DFT results

| Crystal | Space group | Functional | States at the Fermi level [per eV per atom] |
|---|---|---|---|
| LaScNi4Ga2 | P-6m2, #187 | r2SCAN | 0.53 |
| NiPt2Zn3 | P-3m1 | r2SCAN | 0.38 |
| La2Pd6Sb | C2/m, #12 | r2SCAN | 0.75 |
| Pb2As2Po5 | P-3m1, #164 | r2SCAN+rVV10 | 0.005 |
| ThTiPt4Al2 | R-3m, #166 | r2SCAN | 0.34 |
| Y3Cu8Zn3 | Immm, #71 | r2SCAN | 0.49 |
| BaCu2Ga3 | P6/mmm, #191 | r2SCAN | 0.32 |
| Nb4InAlC2 | P-6m2, #187 | r2SCAN | 0.44 |
| Ca2CuZn3Ge4 | P-4m2, #115 | r2SCAN | 0.24 |
| MnNi2Pd9 | P4/mmm, #123 | r2SCAN | 1.07 |
| CaMgAgGe2 | I-4m2, #119 | r2SCAN | 0.19 |
| La4Cd3Tl | R-3m, #166 | r2SCAN | 0.94 |